Simulation summary

crystal & system & theory & remark & result \\
\hline
O_i near the SiO$_2$/Al$_{0.25}$Ga$_{0.75}$N interface, both polar faces of Al$_{0.25}$Ga$_{0.75}$N & 5.7 Å into the amorphous SiO2 from interface 2, the N face, (000-1), of Al0.25Ga0.75N against SiO2, bonded to 1 O + 1 Si at charge +1, bonded to 1 Ga + 1 Si at charge -2 & HSE & one site in one model; this method missed its lab check; includes rebonding & vertical level above valence band of Al0.25Ga0.75N (charge +1 to 0) 2.48 eV; relaxation energy after the vertical transition (charge +1 to 0) 2.08 eV; mass-weighted displacement ΔQ between the charge states (+1/0) 8.8 amu^½ Å \\
an Al vacancy near the interface of Si3N4 on the polar faces of Al0.25Ga0.75N & 3.9 Å into the Al0.25Ga0.75N from interface 2, the N face, (000-1), of Al0.25Ga0.75N against Si3N4, at a site bonded to 4 N & HSE & one site in one model; a metastable level; the defect moves or rebonds away from this site; this method missed its lab check; includes rebonding & vertical level above valence band of Al0.25Ga0.75N (charge +3 to +2) 2.18 eV; relaxation energy after the vertical transition (charge +3 to +2) 1.06 eV; mass-weighted displacement ΔQ between the charge states (+3/+2) 4.1 amu^½ Å \\